1. bare W(110), surface W atom (bonded to 10 W, and to Cl and Ta of the adsorbate; 0.1 Å above the adsorbate-free surface's top heavy atom; one of 2 alike) beside intact adsorbed TaCl5, coverage 0.88 per nm²: r²SCAN ΔSCF on r²SCAN+rVV10 geometries (remark: its lab check passed, but had no case like this; partly dissociated, with a bond stretched by over 18%; at best metastable, as a reacted form is lower) W 4f7/2 core-level binding energy (CLBE, Fermi-level reference, aligned to one measured peak) 31.30 eV, ΔBE(W 4f7/2) vs. the substrate peak -0.09 eV, initial-state contribution to the W 4f7/2 core-level shift relative to the substrate peak 0.05 eV, core-hole screening contribution to the W 4f7/2 BE shift relative to the substrate signal -0.14 eV
2. adsorbed SiF<sub>2</sub>I on the Mo–Si-terminated t-MoSi<sub>2</sub>(110) surface (t = tetragonal): rev-vdW-DF2 shortest adsorbate-to-substrate Si–Mo bond distance 2.47 angstrom, shortest adsorbate-to-substrate I–Mo bond distance 2.88 angstrom, longest intra-adsorbate F-Si bond length 1.62 angstrom, intramolecular Si–I bond length of the adsorbed species 2.90 angstrom
3. the gas-phase dissociative electron attachment e⁻ + SiMe3(hfac) → SiMe2(hfac) + CH3⁻, hfac: hexafluoroacetylacetonato: ωB97M-V//ωB97X-D3(BJ) (remark: not checked against measurements) thermodynamic energy threshold E<sub>thr</sub> at 0 K 1.48 eV
4. WBr* dissociation to W* + Br* on Si-terminated tetragonal WSi<sub>2</sub>(112) at a preadsorbed Si density of 14.5 nm⁻², A = 1.24 nm²: rev-vdW-DF2 (remark: this method puts whole depositions too far uphill; the surface itself rearranges; the layer rearranges into a lower form than its reference; an adsorbed state may be short-lived; the search may have missed a lower arrangement of the layer) ΔE<sub>r</sub> (each adsorbed species calculated separately) -0.09 eV
5. perfect crystal of fluorite NiSi2, pulled normal to (113) at 0 K with the lateral lattice held and no shear, in its smallest cell, which allows no slip: PBEsol (remark: not checked against measurements) maximum normal stress in a first-principles tensile test 26.1 GPa
6. V_O defect in the vicinity of the polar-face 4H-SiC/nitrided SiO<sub>2</sub> interface, 0.4 Å into the amorphous SiO2 from interface 1, the Si face, (0001), of 4H-SiC against nitrided SiO2, total charge 0, reaction: Si-Si + HCl → Si-Cl + H-Si: HSE06 (remark: one path at one site in one model; may include a change elsewhere in the stack; not checked against measurements) ΔE<sub>IS</sub> vs. neutral site + HCl(g) 0.41 eV, energy of the transition state with respect to the neutral site plus free HCl 1.27 eV, E<sub>FS</sub> relative to neutral site + HCl(g) -0.58 eV
7. Al<sub>7</sub>BN<sub>8</sub> in No. 8, Si<sub>N</sub> defect, ordered alloy, 2a site coordinated by 1 B and 3 Al at an average distance of 1.83 Å, chemical potentials set to those of the pure elements: HSE06 (remark: not checked against measurements) formation energy with the Fermi level at midgap 7.97 eV, stable charge state q at midgap E<sub>F</sub> 3 e, charge-state +4 formation energy (E<sub>F</sub> at the VB maximum) -1.66 eV, charge-state +3 formation energy (E<sub>F</sub> at the VB maximum) 0.40 eV, charge-state 0 formation energy (E<sub>F</sub> at the VB maximum) 8.03 eV, charge-state -1 formation energy (E<sub>F</sub> at the VB maximum) 11.10 eV
8. gas-phase reaction CH3CH2N(CH3)CH3 → HN(CH3)2 + C2H4: transition-state theory on PBE0-D3(BJ) with Lindemann falloff (remark: the same calculation in ωB97M-V missed its lab check on main-group rates) log10(k<sub>uni</sub>/s⁻¹) at 300 °C, 100 Pa N<sub>2</sub> buffer gas -11.1
9. isolated Sn atom adsorbed at the B-type ledge of Pd(111) (triangular microfacet geometry): PBEsol (remark: the program warned about an electronic state) nearest-neighbour distance to Pd at the foot of the step 2.62 angstrom, net Bader charge at the bottom of the step 0.68 e, magnitude of the Hirshfeld-partitioned spin moment at the step foot 0.00 Bohr magnetons
10. reaction Ru(dmbd)* → Ru(CH3C(CH)C(CH2)CH3)* + H* on Al/Ru-terminated RuAl(110), dmbd: 2,3-dimethylbutadiene: optB88-vdW//rev-vdW-DF2 (remark: this method puts whole depositions too far uphill) ΔE<sub>r</sub> (each adsorbed species calculated separately) -0.01 eV
11. 4H-silicon carbide in No. 186, vanadium-on-Si substitution neighboring a Cl-on-C substitution, 4H polytype, charge +3, spin 1/2, on the quasi-cubic site of C and the quasi-cubic site of Si, about Cs symmetry, nucleus: Cl with 3 Si at 2.30 to 2.31 Å and 1 V at 2.47 Å, part of the defect, 2.47 Å from the atom with the most spin: r²SCAN on HSE06 geometries ³⁵Cl quadrupole coupling constant 3.42 MHz, net unpaired spin inside the atomic Voronoi polyhedron 0.007 electrons
12. aqueous Si(OH)<sub>3</sub>-OSi(NH<sub>2</sub>)<sub>3</sub> + HF reaction (Si–O cleavage, silicon oxynitride cluster model), with 3 extra explicit water molecules and 1 M etchant, via an associative route: PBE0-D3(BJ)/SMD//B3LYP-D4 (remark: this method missed its lab check) Δ‡G at 25 °C (greatest increase from the reactants or any preceding local minimum) 49.6 kJ/mol, log10 of the per-bond transition state theory rate in s⁻¹ at 25 °C in 1 M etchant 4.1
13. silicon carbodiimide nitride in No. 41, Y<sub>C</sub> defect: HSE06 (remark: not checked against measurements) ZPL (e⁻ capture at q = 0) 3.25 eV, d<sub>FC</sub> (electron capture, initial charge state 0) 1.50 eV, emission maximum assuming radiative electron capture by a center of charge 0 1.75 eV, emission FWHM at 300 K for electron capture in charge state 0 0.78 eV
14. wurtzite gallium(III) nitride, V<sub>Ga</sub>–O<sub>N</sub> center, spin-polarized, total moment 1 μB at charge state +1 and 2 μB at charge state 0: HISS (remark: the spin is unsure; may be a broken-symmetry spin state; the carrier's state changes on the way, so the curve is extrapolated; such barriers missed their lab check, and real ones can be far lower) Marcus electron-capture barrier, q = +1 1.35 eV
15. H-terminated Si(100)-(2×1) (one H per dimer atom), etch step (*Si)2(*SiH)CF + HF(g) → (*Si)2CHF + *SiHF (HF breaking the C-Si dimer bond; C in place of the reacting Si atom), in-plane cell area of 1.18 nm²: transition-state theory on r²SCAN+rVV10 (remark: this method missed its lab check on barriers) decadic logarithm of the barrier-crossing rate constant in s⁻¹ from the adsorbed state at 25 °C -15.5, decadic logarithm of the barrier-crossing rate constant in s⁻¹ from the adsorbed state at 250 °C -3.3, decadic logarithm of the barrier-crossing rate constant in s⁻¹ from the adsorbed state at 600 °C 3.2
16. Ru in P63/mmc, Ti-S pair (Ti on Ru's site and S on Ru's site), 96-site supercell, 2.62 Å apart, on lattice sites 2.65 Å apart, sharing 1 host neighbour: r²SCAN nearest S–Ru separation 2.35 angstrom, displacement of S from the ideal lattice site 0.51 angstrom